| crystal | space group | method | result |
|---|---|---|---|
| C7H5FO2 | P21/c | r2SCAN+rVV10 | me*[100] 1.5 m_e; effective electron mass in the b direction 5.2 m_e; effective electron mass along c* 50 m_e |
| Cs2TaSBr5 | I4mm | r2SCAN+rVV10 | me* (∥ ab) 1.1 m_e; electron effective mass along [001] 20 m_e |
| Ca4Hf4O11 | Pm | DFT (r2SCAN) | me* (44° from c*) 0.40 m_e; effective electron mass in the b direction 1.5 m_e; electron effective mass along a direction 44° from [100] 2.8 m_e |
| BaCaSn | P63mc | DFT (r2SCAN) | me* (∥ ab) 0.22 m_e; electron effective mass along [001] 0.43 m_e |
| RbNa2InBr4 | P2/m | r2SCAN+rVV10 | me* (17° from c*) 0.51 m_e; effective electron mass in the b direction 0.72 m_e; electron effective mass along a direction 17° from [100] 1.5 m_e |
| PbBaF4 | P4/mmm | DFT (r2SCAN) | me* (∥ ab) 0.53 m_e; electron effective mass along [001] 0.55 m_e |
| MgSeF6 | P2_1/c | DFT (r2SCAN) | effective electron mass in the b direction 1.5 m_e; me* (6° from c*) 1.9 m_e; electron effective mass along a direction 6° from [100] 2.2 m_e |
| Pr3Si2S8I | C2/c | DFT (r2SCAN) | effective electron mass in the b direction 1.6 m_e; [10−1]-direction electron mass 1.7 m_e; electron effective mass at 20° from [101] 1.9 m_e |